First-principles data

CrB-type nickel monoboride was studied in r2SCAN+rVV10//rev-vdW-DF2 (remark: not checked against measurements), where its formation enthalpy at 298 K including harmonic vibrational contributions equals -0.265 eV/atom.

Within RPBE//rev-vdW-DF2, H1 Mo1 in P6₃/mmc, #194 (remark: not checked against measurements) is found to have a heat of formation at 298 K from solid molybdenum and H₂ gas at 1 bar, with harmonic phonons of 0.057 eV/atom.

gamma-Co₂Zn₁₁ was studied in RPBE//rev-vdW-DF2 (remark: not checked against measurements), where its formation enthalpy at 298 K including harmonic vibrational contributions equals -0.068 eV/atom.

Within RPBE//rev-vdW-DF2, rhodium bromide in C2/m, #12 (remark: not checked against measurements; has imaginary modes) is found to have a heat of formation at 298 K from solid rhodium and Br₂ gas at 1 bar, with harmonic phonons of -0.381 eV/atom.

Within r2SCAN+rVV10//rev-vdW-DF2, tantalum(IV) iodide in P1̄, #2 (remark: not checked against measurements) is found to have a heat of formation at 298 K from solid tantalum and I2 gas at 1 bar, with harmonic phonons of -0.828 eV/atom.

iridium(IV) fluoride in Fdd2, #43 was studied in optB88-vdW//rev-vdW-DF2 (remark: not checked against measurements; open d shells are described poorly without a U), where its heat of formation at 298 K from solid iridium and F₂ gas at 1 bar, with harmonic phonons equals -1.503 eV/atom.

corundum divanadium trioxide was studied in r2SCAN+rVV10//rev-vdW-DF2 (remark: not checked against measurements; open d shells are described poorly without a U; a lower electronic state may exist), where its heat of formation at 298 K from solid vanadium and O₂ gas at 1 bar, with harmonic phonons equals -2.669 eV/atom.

VF2 in P42/mnm was studied in optB88-vdW//rev-vdW-DF2 (remark: not checked against measurements; has imaginary modes; open d shells are described poorly without a U), where its heat of formation at 298 K from solid vanadium and F₂ gas at 1 bar, with harmonic phonons equals -2.673 eV/atom.

hafnium(IV) chloride in P2/c, #13 was studied in RPBE//rev-vdW-DF2 (remark: not checked against measurements; has imaginary modes), where its heat of formation at 298 K from solid hafnium and Cl₂ gas at 1 bar, with harmonic phonons equals -1.753 eV/atom.

Nb3B4 in Immm was studied in optB88-vdW//rev-vdW-DF2 (remark: not checked against measurements), where its formation enthalpy at 298 K including harmonic vibrational contributions equals -0.752 eV/atom.

MoOCl3 in P21/c was studied in RPBE//rev-vdW-DF2 (remark: not checked against measurements; has imaginary modes; open d shells are described poorly without a U), where its formation enthalpy at 298 K in the harmonic approximation, referenced to solid Mo, O₂ gas at 1 bar and Cl₂ gas at 1 bar equals -1.093 eV/atom.

Within optB88-vdW//rev-vdW-DF2, iridium tribromide in C2/m, #12 (remark: not checked against measurements; has imaginary modes) is found to have a heat of formation at 298 K from solid iridium and Br₂ gas at 1 bar, with harmonic phonons of -0.559 eV/atom.

W2B in I4/mcm was studied in RPBE//rev-vdW-DF2 (remark: not checked against measurements), where its formation enthalpy at 298 K including harmonic vibrational contributions equals -0.272 eV/atom.

Within RPBE//rev-vdW-DF2, Nb5 P3 in Pnma, #62 (remark: not checked against measurements) is found to have a formation enthalpy at 298 K including harmonic vibrational contributions, with solid Nb and black phosphorus as reference states of -0.897 eV/atom.

Within optB88-vdW//rev-vdW-DF2, V4 Zn5 in I4/mmm, #139 (remark: not checked against measurements) is found to have a formation enthalpy at 298 K including harmonic vibrational contributions of -0.047 eV/atom.

C15 HfZn₂ was studied in rev-vdW-DF2 (remark: not checked against measurements), where its formation enthalpy at 298 K including harmonic vibrational contributions equals -0.213 eV/atom.

monoclinic copper difluoride was studied in optB88-vdW//rev-vdW-DF2 (remark: not checked against measurements; open d shells are described poorly without a U), where its heat of formation at 298 K from solid copper and F₂ gas at 1 bar, with harmonic phonons equals -1.663 eV/atom.

Within r2SCAN+rVV10//rev-vdW-DF2, orthorhombic tungsten monophosphide (remark: not checked against measurements) is found to have a formation enthalpy at 298 K including harmonic vibrational contributions, with solid W and black phosphorus as reference states of -0.404 eV/atom.

3R-ZrCl2 in R3m was studied in optB88-vdW//rev-vdW-DF2 (remark: not checked against measurements), where its heat of formation at 298 K from solid zirconium and Cl₂ gas at 1 bar, with harmonic phonons equals -1.923 eV/atom.

Within rev-vdW-DF2, Pd3B in Pnma (remark: not checked against measurements; counts from a falsely ferromagnetic state of an element) is found to have a formation enthalpy at 298 K including harmonic vibrational contributions of -0.269 eV/atom.

VAl10 in Fd-3m was studied in optB88-vdW//rev-vdW-DF2, where its formation enthalpy at 298 K including harmonic vibrational contributions equals -0.116 eV/atom.

niobium(II) oxide in Pm3̄m, #221 was studied in rev-vdW-DF2 (remark: not checked against measurements; has imaginary modes), where its heat of formation at 298 K from solid niobium and O₂ gas at 1 bar, with harmonic phonons equals -2.156 eV/atom.

Within rev-vdW-DF2, titanium(III) phosphide in P6₃/mmc, #194 (remark: not checked against measurements) is found to have a formation enthalpy at 298 K including harmonic vibrational contributions, with solid Ti and black phosphorus as reference states of -1.249 eV/atom.

Cu3P in P63cm was studied in optB88-vdW//rev-vdW-DF2 (remark: not checked against measurements), where its formation enthalpy at 298 K including harmonic vibrational contributions, with solid Cu and black phosphorus as reference states equals 0.010 eV/atom.

Al1 Pd5 in Pnma, #62 was studied in r2SCAN+rVV10//rev-vdW-DF2 (remark: counts from a falsely ferromagnetic state of an element), where its formation enthalpy at 298 K including harmonic vibrational contributions equals -0.457 eV/atom.

Within RPBE//rev-vdW-DF2, Co1 Zn13 in C2/m, #12 (remark: not checked against measurements) is found to have a formation enthalpy at 298 K including harmonic vibrational contributions of -0.046 eV/atom.

Ni5P4 in P63mc was studied in RPBE//rev-vdW-DF2 (remark: not checked against measurements), where its formation enthalpy at 298 K including harmonic vibrational contributions, with solid Ni and black phosphorus as reference states equals -0.465 eV/atom.

tantalum(IV) chloride in C2/m, #12 was studied in optB88-vdW//rev-vdW-DF2 (remark: not checked against measurements), where its heat of formation at 298 K from solid tantalum and Cl₂ gas at 1 bar, with harmonic phonons equals -1.551 eV/atom.

γ-Nb₄N₃ in I4/mmm, #139 was studied in rev-vdW-DF2 (remark: not checked against measurements), where its heat of formation at 298 K from solid niobium and N₂ gas at 1 bar, with harmonic phonons equals -1.137 eV/atom.

Ni2In-type Zr₂Al was studied in r2SCAN+rVV10//rev-vdW-DF2, where its formation enthalpy at 298 K including harmonic vibrational contributions equals -0.404 eV/atom.

Within rev-vdW-DF2, O1 Ti6 in P3̄1c, #163 (remark: not checked against measurements) is found to have a heat of formation at 298 K from solid titanium and O₂ gas at 1 bar, with harmonic phonons of -0.871 eV/atom.

Within optB88-vdW//rev-vdW-DF2, divanadium hydride in C2/m, #12 (remark: not checked against measurements) is found to have a heat of formation at 298 K from solid vanadium and H₂ gas at 1 bar, with harmonic phonons of -0.134 eV/atom.